cubic Co$_7$Ti$_4$Ge$_6$ (Im$\bar{3}$m) by AM05 => DOS within ~0.4 eV of E$_F$ 0.771 states/eV per atom
monoclinic Ga$_3$InN$_3$As(010) (Cm), film thickness 3.5 Å by hybrid DFT (HSE06) => ionisation energy 5.98 eV
LaFeIrSi2 (I-4m2), Ca substituting for La, 1 in 5 by TM => DOS within ~0.4 eV of E$_F$ 0.544 states/eV per atom
orthorhombic copper(I) telluride (Cmcm), isolated sheet, 2-layer-thick film by DFT-LDA => theoretical VBM–CBM gap 0.00 eV [expt.: bulk Cu2Te (phase not stated): optical gap = 1.08 eV]
Hg3AsS4Cl (P63mc), O substituting for Cl, 1 in 4 by TASK => net spin magnetization integrated over the cell 1 Bohr magnetons, max. atomic spin moment m$_s$ 0.157 Bohr magnetons
trigonal In$_3$AuRh$_2$Y$_3$ (P31m), neutral $\mathrm{In_{Rh}}$ defect, periodic cell with 27 atoms by hybrid DFT (HSE06) => DOS within ~0.4 eV of E$_F$ 0.483 states/eV per atom
monoclinic NbVO$_4$(001) (C2/m), film thickness 6.2 Å by DFT (PBEsol) => workfunction 3.72 eV
orthorhombic Sn$_3$PbTe$_4$ (Cmmm), $\mathrm{As_{Te}}$ defect (next to 2 Pb and 4 Sn), substituted fraction x = 1/16 by MACE-MPA-0 (machine-learned potential) => substitution energy 0.82 eV
SnGe3Si2N8 (C2/m), neutral Ge vacancy (4-fold site), 28-atom cell by hybrid DFT (HSE06) (remark: doubtful: a hybrid seldom loses a moment, so this one has probably kept a false state from its start) => theoretical largest spacing between adjacent energy levels near the Fermi level 0.609 eV, net spin magnetization integrated over the cell 0.000 Bohr magnetons, max. atomic spin moment m$_s$ 0.522 Bohr magnetons
orthorhombic WRuO$_5$ (Amm2) by DFT (r2SCAN) => DOS within ~0.4 eV of E$_F$ 0.236 states/eV per atom
γ-ZrH (P42/mmc) by DFT (PBEsol) => DOS within ~0.4 eV of E$_F$ 0.556 states/eV per atom
Pd3B2 (R-3c) by DFT-LDA => DOS within ~0.4 eV of E$_F$ 0.189 states/eV per atom
SnNiSc, slab cut parallel to the (100) plane, approximately 10 Å thick, with Si on the outermost Sn sites by DFT (r2SCAN) => DOS within ~0.2 eV of E$_F$ 0.515 states/eV per atom
orthorhombic MoWGe$_2$Si$_2$(010) (Amm2), film thickness 6.9 Å by HISS (remark: doubtful: it includes the strain energy of another functional's geometry) => surface energy per unit area 2.44 J m-2
trigonal Cu$_2$CeLiP$_2$(11$\bar{2}$0) (P$\bar{3}$m1), film thickness 4.0 Å by hybrid DFT (HSE06) => max. atomic spin moment m$_s$ 0.966 Bohr magnetons
tetragonal AlZnAu$_2$La (I$\bar{4}$m2) by r²SCAN+SOC => DOS within ~0.2 eV of E$_F$ 0.622 states/eV per atom
In5Ga3Te2Se6 (Cm), sheet, 2 layers by HSE06+D3 => avg. NN distance r$_{NN}$ 2.569 Å, thickness excluding van der Waals radii 14.05 Å, average interlayer distance d 8.574 Å
InAl7N8 (Pm) by DFT-LDA => theoretical largest spacing between adjacent energy levels near the Fermi level 2.754 eV, theoretical highest occupied to lowest unoccupied eigenvalue gap 2.754 eV
AlZr$_3$C$_2$ MAX phase, $\mathrm{Pb_{Zr}}$ defect (6-fold site), substituted fraction x = 1/18 by PET-OMAD-S (machine-learned potential) => substitution energy 7.10 eV
rhombohedral Ge$_3$Si (R3m), $\mathrm{In_{Ge}}$ defect (site 1 of 6), substituted fraction x = 1/24 by hybrid DFT (HSE06) (remark: doubtful: it includes the strain energy of another functional's geometry) => substitution energy 1.06 eV
Mg2LaAs2, (10-11) film, about 10 Å thick (on the ordered crystal's own axes), with Bi for the outermost As by WC => DOS within ~0.2 eV of E$_F$ 0.541 states/eV per atom
tetragonal Ru$_3$Ta$_2$La (P4/mmm), neutral $\mathrm{Ru_{i}}$ defect, 24-atom host supercell, chemical potentials taken from the elemental phases by DFT (PBEsol) => formation enthalpy 3.90 eV
orthorhombic Pd$_3$CaBa$_2$O$_6$ (Fmmm), $\mathrm{Sb_{Pd}}$ defect (site 2 of 2), substituted fraction x = 1/6 by WC => net spin magnetization integrated over the cell 1 Bohr magnetons, max. atomic spin moment m$_s$ 0.587 Bohr magnetons
orthorhombic Cu$_5$Pd (Cmmm), $\mathrm{Zn_{Pd}}$ defect, 25% Zn substitution by LDA (VWN) => DOS within ~0.4 eV of E$_F$ 0.300 states/eV per atom
rhombohedral Ga$_7$P$_3$As$_3$Sb (R3m), $\mathrm{Al_{Ga}}$ defect (site 5 of 7), substituted fraction x = 1/21 by MACE-MPA-0 (machine-learned potential) => substitution energy -0.34 eV
trigonal calcium nitride(10$\bar{1}$1) (P$\bar{3}$m1), film thickness 17.8 Å by hybrid DFT (HSE06) => theoretical VBM–CBM gap 1.59 eV [expt.: bulk Ca3N2 (α, anti-bixbyite, Ia-3): band gap = 1.55 eV]
monoclinic Ag$_3$AuBa$_3$(001) (C2/m), film thickness 15.9 Å by hybrid DFT (HSE06) (remark: doubtful: it includes the strain energy of another functional's geometry) => surface energy per unit area 0.42 J m-2
NiIn2 (Fm-3m) by DFT (r2SCAN) => B$_0$ 92 GPa
GeS2 (Pc), Se substituting for S (site 7 of 12), 1 in 24 by DD-r²SCANH => theoretical largest spacing between adjacent energy levels near the Fermi level 4.103 eV, theoretical highest occupied to lowest unoccupied eigenvalue gap 4.103 eV [expt.: undoped GeS2 (amorphous): optical gap = 3.15 eV]
tetragonal Zn$_4$AgAu$_5$ (P4/mmm), $\mathrm{In_{Zn}}$ defect (8-fold site), substituted fraction x = 1/16 by PET-OMat-S (machine-learned potential) => substitution energy 0.43 eV
BaMgAl2Si (Imm2) by r²SCAN+D3(BJ) => DOS within ~0.2 eV of E$_F$ 0.252 states/eV per atom
tetragonal MoTa$_2$O$_6$(001) (P4$_2$/mnm), film thickness 12.8 Å by DFT (PBEsol) => surface energy per unit area 2.36 J m-2